[r2SCAN+rVV10] NiF2(110) surface, reaction Ni* + 2 F* + 2 PMe3(g) → Ni vacancy + NiF2(PMe3)2(g) at a top Ni atom (originally bonded to 5 F), 1.20 nm² cell (remark: not checked against measurements): overall reaction energy, normalized per atom removed = 2.45 eV
[HSE06] monoclinic ZrO2 (space group P21/c), Mg on Zr's site next to N on O's site, charge +2, spin 1/2, on the O site with 3 Zr at a mean 2.09 Å, about C1 symmetry, nucleus: Zr with 6 O at 2.00 to 2.30 Å and 1 N at 2.63 Å, 2.63 Å from the atom with the most spin: ⁹¹Zr nuclear quadrupole coupling constant (NQCC) = 56.0 MHz, EFG asymmetry parameter η = 0.36, Voronoi spin population of the atom = 0.025 electrons, p-projected spin magnetization within the atom's PAW sphere = 0.001 electrons, integrated d spin density inside the atomic PAW sphere = 0.015 electrons, f-orbital spin population in the atom's PAW sphere = 0.001 electrons
[CCSD(T)//ωB97X-D3(BJ)] reaction Si(CH3)3(N(CH3)2) + HBr → SiBr(CH3)3 + HN(CH3)2 in the gas phase: enthalpy of reaction at 298 K = -49.6 kJ/mol
[LC-ωPBE-D3(BJ)/SMD//B3LYP-D4] oxidation by aqueous H2O2 of the Si–H bond in SiGeSn modeled as a Si(SiH3)(SnH3)(OH)–H cluster, 3 further explicit waters, etchant at 1 mol/L, one-step oxidation (remark: this method missed its lab check): free energy of activation (ΔG‡) measured from the separate reactants for rupture of the Si-H and O-O bonds to give new Si-O and H-O bonds at 25 °C = 155.3 kJ/mol
[LDA on r2SCAN+rVV10 geometries] free-standing Hf0.5Zr0.5O2 slab (parent phase: monoclinic P21/c, orientation: (111), cation layers: 5), Hf and Zr in alternate planes, with 3 NH3 taken up on each face per 49 Å² cell (remark: not checked against measurements): γ_surf (mean of both faces, relative to the crystal and free NH3 at 0 K) = 0.19 J/m², energy above the monoclinic bulk (space group P21/c), with NH3 referenced to the free molecule at 0 K = 58.7 meV per cation
[r2SCAN] amorphous InGaZnO_x (In/Ga/Zn molar ratio 1/2/1), Ga atom (bonded to 4 O at 1.81 to 1.91 Å), defect-free, quenched sample 6 (remark: such values missed their lab check; a learned potential made the glass): ⁷¹Ga quadrupole coupling constant (C_Q) = 18.3 MHz, EFG asymmetry parameter η = 0.35
[BEEF-vdW on rev-vdW-DF2 geometries] bare Pt(111), ordered monolayer of the phosphonic acid C11H26NO3P (R-PO(OH)2 → RPO3H* + ½ H2, R = 11-aminoundecyl), 5 molecules per nm², 1 per cell (remark: not checked against measurements): bare-substrate work function = 5.92 eV
[rev-vdW-DF2] CH3OH adsorbed on Hf/N-terminated HfN(100) (remark: this method missed its lab check on binding energies): Gibbs adsorption energy within the harmonic approximation at 200 °C and 10 Pa = 0.29 eV, Gibbs adsorption energy within the harmonic approximation at 300 °C and 10 Pa = 0.52 eV, Gibbs adsorption energy within the harmonic approximation at 400 °C and 10 Pa = 0.75 eV
[RPBE on rescaled rev-vdW-DF2 geometries] Mo_Ru defect 2.1 Å beneath the Al/Ru-terminated (110) surface of RuAl (remark: the same calculation in rev-vdW-DF2 missed its lab check on pure metals): E_f(Mo_Ru) with respect to solid Mo and Ru = 0.24 eV, energy of segregation from the corresponding site 4.2 Å deep to this site (negative if favorable) = -0.81 eV
[optB88-vdW//rev-vdW-DF2] the reaction Mo(CH2CHCH2)Cp(CO)2* → Mo(CH2CHCH)Cp(CO)2* + H* on Mo(110) precovered with 11.4 O per nm², 1.75 nm² cell (remark: the same calculation in rev-vdW-DF2 missed its lab check on clean surfaces' barriers; the layer rearranges into a higher form than its reference, and a lower one may exist; the layer has a lower arrangement that the search missed): energy barrier for the surface reaction from the adsorbed initial state = 0.34 eV
[CCSD(T)//ωB97X-D3(BJ)] gaseous Y(tBu)Cl2, name: (tert-butyl)dichloroyttrium (remark: not checked against measurements): vertical ionisation energy (VIE) = 8.09 eV, adiabatic ionization potential = 7.37 eV, EA_vert = 0.72 eV, adiabatic electron affinity = 1.17 eV, vertical detachment energy of the anion = 1.32 eV
[r2SCAN] Ni on Si's site near the interface of pseudomorphic Si0.75Ge0.25 on Si(001), 1.9 Å into the Si from interface 1, at a site bonded to 4 Si (remark: one site in one model; one charge is only metastable): trap energy ET − EV for the +2/+1 transition, with respect to the Si0.75Ge0.25 valence band = -0.29 eV, trap energy ET − EV for the +1/0 transition, with respect to the Si0.75Ge0.25 valence band = -0.16 eV, trap energy ET − EV for the -1/-2 transition, with respect to the Si0.75Ge0.25 valence band = 0.61 eV
[HSE06] monoclinic HfO2 (space group P21/c), Al on Hf's site next to Sc on Hf's site, charge -1, spin 1/2, about C1 symmetry, nucleus: Sc with 7 O at 2.04 to 2.76 Å, part of the defect, 2.76 Å from the atom with the most spin (remark: transition-metal guests' couplings missed their lab check; this charge is never the stable one): isotropic component of the ⁴⁵Sc hyperfine interaction = 2.48 MHz, anisotropic hyperfine constant b of ⁴⁵Sc (A∥ = a + 2b) = 2.04 MHz
[r2SCAN] scandium trialuminide (Al3Sc) (space group Pm-3m), L12 structure, in shear on (111) along [-1-12], other stresses relaxed (remark: past the first instability in r2SCAN): separation of the neighboring aluminum atoms pulled apart most when sheared to 21% strain = 3.154 Å, separation of the neighboring aluminum atoms pulled apart most when sheared to 24.5% strain = 3.211 Å, separation of the neighboring aluminum atoms pulled apart most when sheared to 28% strain = 3.270 Å, separation of the neighboring aluminum atoms pulled apart most when sheared to 31.5% strain = 3.331 Å, separation of the neighboring aluminum atoms pulled apart most when sheared to 35% strain = 3.397 Å
[RPBE//r2SCAN+rVV10] α-quartz SiO2(10-10) with 7.6 vicinal silanols per nm², after replacing 2.3 OH per nm² by Cl, 1.31 nm² cell: shift of the vacuum level from the unmodified surface, relative to the potential deep in the slab = -0.16 eV
[rev-vdW-DF2] subsurface B interstitial at the Al-terminated Al3Ti(110) surface, 1.4 B atoms/nm², most stable site 2.15 to 5 Å deep: B z-coordinate relative to the top atoms of the clean slab (positive towards vacuum) = -3.96 Å, shortest d(B–Al) = 2.12 Å, partial charge on B from Bader analysis = -3.00 e
[HSE06-D3(BJ)//r2SCAN+rVV10] a-InGaZnO4 (6.9 OH/nm²), reaction O-H* + SiMe3(NHSiMe3) → O-SiMe3* + SiMe3(NH2) (first ligand exchange), 1.16 nm² cell (remark: one patch of a glass that a learned potential made): calculated thin-slab band gap with surface states for the starting surface = 3.00 eV, vacuum-referenced highest occupied level of the unreacted slab = -6.69 eV, vacuum-referenced LUMO level of the slab prior to the reaction = -3.68 eV, calculated HOMO–LUMO gap of the thin slab at the TS (including surface states) = 3.01 eV, calculated thin-slab band gap including surface states after the reaction and removal of any gaseous product = 3.00 eV, highest occupied level of the slab relative to the vacuum level after the reaction and removal of any gaseous product = -6.59 eV
[BEEF-vdW on rev-vdW-DF2 geometries] bare Al(111), ordered monolayer of the phosphonic acid C12H24F3O3P (R-PO(OH)2 → RPO3H* + ½ H2, R = 12,12,12-trifluorododecyl), 4.84 molecules per nm², 1 per cell (remark: not checked against measurements): bare-substrate work function = 4.32 eV
[PBEsol ΔSCF on HSE06 geometries] heteroepitaxial Si0.5Ge0.5 on Si(001) constrained to the substrate's in-plane lattice constant, Si atom (bonded to 3 Si at 2.33 to 2.34 Å and 1 Ge at 2.38 Å; 2.6 Å from the defect's centre; 0.7 Å into the Si from the interface) at interstitial H (charge -1; 0.5 Å into the Si from the interface) in a stack (remark: atoms' shifts narrowly missed their lab check; one small model of the interface; the frozen core made Si's shifts 12% too large in test molecules): Si 2p core-level shift (CLS) referenced to the same atom in the defect-free cell = -0.41 eV, initial-state Si 2p binding energy shift relative to the same atom in the defect-free structure = -0.39 eV, core-hole screening contribution to the Si 2p shift with respect to the same atom in the absence of the defect = -0.02 eV
[HSE06 on r2SCAN geometries] amorphous ternary oxide containing gallium and zinc in a mole ratio of 1 to 2, Ga atom (bonded to 4 O at 1.81 to 1.88 Å) (the higher in coupling of 2 such), defect-free, quenched sample 6 (remark: such values missed their lab check; a learned potential made the glass): ⁷¹Ga quadrupole coupling constant (C_Q) = 15.5 MHz
[rev-vdW-DF2//r2SCAN+rVV10] CoCp(CO)2 adsorbed on bare In0.5Ga0.5As(110), coverage 0.69 per nm², intact (remark: the same calculation in r2SCAN+rVV10 missed its lab check; the alloy is an ordered stand-in): adsorbate binding energy Eb (more negative = stronger binding) = -0.72 eV
[r2SCAN ΔSCF on r2SCAN+rVV10 geometries] pristine TiN(100), C atom (in C10H24N3W; bonded to 3 H and C; one of 6 alike) of the adsorbed product of the step W(NtBu)2(NMe2)2 → W(NtBu)2(NMe2)* + NMe2*, coverage 0.86 per nm² (remark: its lab check passed, but had no case like this; the product may have lower forms; the hole is probably overscreened in this small cell): C 1s binding energy (referenced to the Fermi level, calibrated to one measured line) = 285.52 eV
[r2SCAN] amorphous InGaZnO_x (In/Ga/Zn molar ratio 5/1/6), In atom (bonded to 5 O; 2.58 Å from the defect) at interstitial H (charge -1; as H on metal; nearest metals Zn at 1.6 Å, In at 2.6 Å, Zn at 2.7 Å, Ga at 3.1 Å and Zn at 3.1 Å) (remark: not checked against measurements; a learned potential made the glass; usually not the lowest form at this charge; includes a lasting rearrangement of the glass; without the cell's charged background, about 0.2 eV higher per unit of positive charge; with the core hole its sign may differ): In 1s binding energy shift without final-state effects, relative to the In average in the defect-free film = -0.03 eV, initial-state In 1s core-level binding energy shift relative to the same atom in the defect-free structure = -0.14 eV
[HSE06] rutile TiO2 (space group P42/mnm), interstitial Mn (remark: a lower state may be missing; less sure for a partly filled d or f shell; a charge may not be stable; the host's gap is unsure; this method missed its lab check): E_CBM - E(1+/2+) = 0.18 eV
[r2SCAN] amorphous In-Ga-Zn oxide (In:Ga:Zn = 1:1:2), O atom (bonded to 4 Zn; 2.87 Å from the defect) at an O vacancy holding two H (charge 0; as two H on metals; the missing O was bonded to 1 In, 1 Ga and 2 Zn; nearest metals In at 2.1 Å, Zn at 2.1 Å, Zn at 2.1 Å, Ga at 2.5 Å and Zn at 3.4 Å) (remark: not checked against measurements; a learned potential made the glass; with the core hole its sign may differ): O 1s binding energy shift without final-state effects, relative to the O average in the defect-free film = -0.15 eV, initial-state O 1s core-level binding energy shift relative to the same atom in the defect-free structure = 0.23 eV
[r2SCAN] ordered Ga0.125Al0.875N (space group Cm), Nb_Ga, an ordered alloy (remark: the spin is unsure): unpaired electron number in the q = +2 state = 0.0, unpaired electron number in the q = +1 state = 1, unpaired electron number in the q = 0 state = 2, unpaired electron number in the q = -1 state = 3, on-site magnetic moment of Nb in the +1 charge state, integrated over the PAW sphere = 0.71 μ_B, on-site magnetic moment of Nb in the 0 charge state, integrated over the PAW sphere = 1.34 μ_B
[HSE06] diamond-cubic Ge (space group Fd-3m), Cr on Ge's site, at the measured lattice, charge -1, spin 3/2, about C3v symmetry, nucleus: Ge with 3 Ge at 2.43 Å and 1 Cr at 2.45 Å, 2.45 Å from the atom with the most spin (remark: may be spin-contaminated; sensitive to the k-mesh): Voronoi spin population of the atom = -0.019 electrons, net s-electron spin within the atom's projector augmented-wave sphere = -0.012 electrons, p-projected spin magnetization within the atom's PAW sphere = -0.036 electrons, integrated d spin density inside the atomic PAW sphere = 0.006 electrons
[r2SCAN+rVV10//rev-vdW-DF2] CH3CH2I adsorbed on Ir(111) precovered with 2.9 CH2CHCH2 per nm², 1.03 nm² cell (remark: the same calculation in rev-vdW-DF2 missed its lab check on clean surfaces): adsorption energy ΔE_ads (exothermic negative) = -1.00 eV, change in E_ads with respect to the pristine surface (positive = less strongly bound) = 0.42 eV
[r2SCAN with half a core hole] amorphous ternary oxide containing gallium and zinc in a mole ratio of 5 to 1, O atom (of a hydroxyl; neighbours Ga at 1.90 Å (which has 4 O), Ga at 2.04 Å (5 O); H at 0.982 Å; 0.98 Å from the defect) at interstitial H (charge +1; as a hydroxyl; nearest metals Ga at 2.3 Å, Ga at 2.4 Å, Ga at 2.6 Å, Zn at 2.6 Å and Ga at 3.1 Å), 1 eV broadening, energy scale calibrated to ZnO's measured peak (remark: not checked against measurements; a learned potential made the glass): absolute height of the 1st of 3 peaks in the oxygen K-edge absorption spectrum = 1.36 Mb, O K-edge absorption cross section at the 2nd of 3 peaks = 0.84 Mb, O K-edge XANES peak cross-section (peak 3 of 3) = 0.56 Mb
[r2SCAN+rVV10] amorphous Al2O3 with 7.2×10¹⁴ F atoms/cm², ligand transfer F* + Ga(NMe2)3 → NMe2* + GaF(NMe2)2, which hands NMe2 to a top Al atom (originally bonded to 2 O and 2 F), 1.11 nm² cell (remark: one patch of a glass that a learned potential made; the surface is metastable, as it has a lower form): equilibrium length of the newly formed N-Al bond in the optimized product structure = 1.76 Å
[r2SCAN] Br-passivated 2×1 Si(100) surface with each dimer atom capped by a single Br, one impact of a neutral 25 eV Xe atom, incident along the normal, on a line that passes 0.93 Å from Br 2.1 Å above the top and 0.70 Å from Si at the top, slab at 0 K, at the moment of the greatest force on the projectile (remark: not checked against measurements; one trajectory, not a mean): PE vs. resting slab + distant projectile = 9.26 eV
[HSE06 (relaxed in HSE06)] interstitial O2 in a-InGaZnO with In:Ga:Zn = 1:4:1, mean over sites beside voids (remark: a learned potential made the glass; not checked against measurements; it may sooner change its charge at most sites; a lower hop is often missed; one hop doesn't show how mobile it is): lowest single-hop migration barrier of O2 in charge state 0 = 2.24 eV